Simulation summary

Q: What does r²SCAN+D3(BJ) give for a sheet of LiOH (space group P4/nmm) (2 layers)?
A: The cleavage energy is 0.45 J/m2.

Task: estimate the GGA-PBE result for a neutral Va_O center (site 8 of 8) in Sn₃GeO₈ (space group #25) (24-site supercell).
Answer: average outward breathing displacement of the defect's nearest neighbours -0.169 angstrom and maximum host-atom displacement 0.633 angstrom

Task: estimate the GGA-PBE result for the (110) face of zinc blende CoN (4.5 Å thick film).
Answer: ⟨dNN⟩ 1.772 angstrom, slab thickness between the outermost nuclei 3.061 angstrom and shortest interatomic distance d_min 1.740 angstrom

Task: estimate the PBE+D3(BJ) result for a neutral Nb_W center (site 1 of 2) in NbW₂MoS₈ (space group #25) (24-site supercell).
Answer: mean density of states in a window of roughly ±0.4 eV centred on EF 0.284 states/eV per atom

Q: What does PBE+D3(BJ) give for a 2D sheet of hexagonal GaTe (thickness of 3 layers)?
A: The EA is 4.19 eV.

Q: What does r²SCAN give for TiNbGe4 (space group F222)?
A: The mean density of states in a window of roughly ±0.4 eV centred on EF is 0.340 states/eV per atom.

Task: estimate the GGA-PBEsol result for the (100) surface of WFeCo2P2 (space group Pmn21) (7.2 Å film).
Answer: surface energy per unit area 2.65 J/m2

Task: estimate the rev-vdW-DF2 result for SnBiSbTe₄ (space group #160) (remark: doubtful: the gap is so narrow that the bands may be inverted).
Answer: electron band mass 0.11 m₀

Q: What does DFT-LDA give for a N_C center in V₂CSi (space group #166) (14.3% N-doped)?
A: The mean density of states in a window of roughly ±0.4 eV centred on EF is 0.865 states/eV per atom.

Task: estimate the HSE06@PBE result for the (100) face of Bi₂OSe₂ (space group #129) (8.1 Å thick film).
Answer: valence band maximum below the vacuum level 5.67 eV

Q: What does r²SCAN give for a (001) film of Ag (about 10 Å thick)?
A: The work function φ is 4.15 eV.

Task: estimate the GGA-PBE result for Ge₄TeS₃ (space group #160).
Answer: V/N 24.4 Å³ per atom

Q: What does HSEsol give for a S_Br center in a sheet of MoAsBr (site fraction 1/12) (remark: doubtful)?
A: The total magnetization of the cell is 1 μB.

Q: What does GGA-PBE give for the (11-20) face of BaHgO₂ (space group #166) (6.3 Å thick film)?
A: The valence band maximum below the vacuum level is 3.92 eV.

Q: What does GGA-PBEsol give for PdNiGe (space group #129)?
A: The cell length a is 3.583 angstrom, the length of lattice vector c is 6.209 angstrom, the calculated density is 9.903 g/cm³, the ⟨dNN⟩ is 2.385 angstrom and the shortest interatomic distance d_min is 2.353 angstrom.
In the lab, it shows a = 3.595, c = 6.272 Å (PbFCl type, X-ray diffraction) and a density of 9.74 g/cm³ (PbFCl type, X-ray density, X-ray diffraction).

Q: What does r²SCAN give for TiNiGe₂ (space group #31)?
A: The formation energy from the elements is -0.31 eV/atom.

Task: estimate the HSEsol result for zinc blende SiGe.
Answer: theoretical bandgap energy 1.07 eV
Experiment gives Si0.5Ge0.5 (alloy, amorphous) an optical gap of 1.43 eV (film, hydrogenated a-Si,Ge:H, about 50 at.% Ge, magnetron sputtered, Tauc plot).

Task: estimate the GGA-PBE result for BiSbFe₂O₆ (space group #146).
Answer: cell length a 5.616 angstrom and length of lattice vector c 14.10 angstrom

Q: What does SCAN give for the (11-20) face of Al₂O₃ (space group #160) (9.0 Å thick film) (remark: doubtful: it includes the strain energy of another functional's geometry)?
A: The surface energy per unit area is 1.77 J/m2.
In the lab, Al2O3 (phase not stated) shows a mean surface energy of 0.905 J/m² (face).

Q: What does GGA-PBE give for Zn₆SSe₅ (space group #8) (remark: doubtful)?
A: The static dielectric constant ε0 is 10.6.

Q: What does GGA-PBEsol give for GeSc₂SeTeS₂ (space group #44) (remark: doubtful: the gap is so narrow that the bands may be inverted)?
A: The hole eff. mass (directional harmonic avg.) is 0.503 m₀.

Q: What does rSCAN give for a 2D sheet of In₂Ga₂SeSTe₂ (remark: doubtful)?
A: The EA is 3.80 eV.

Task: estimate the MACE-MPA-0 (machine-learned potential) result for GaYO₃ (space group #167).
Answer: formation energy from the elements -2.79 eV/atom

Task: estimate the GGA-PBEsol result for the (100) surface of chalcostibite CuSbS2 (space group Pnma) (6.0 Å film).
Answer: valence band maximum below the vacuum level 5.01 eV
Experiment gives CuSbS2 (Pnma) an ionisation energy of 4.98 eV (thermally treated, after in vacuo surface cleaning, residual Na and oxide, XPS).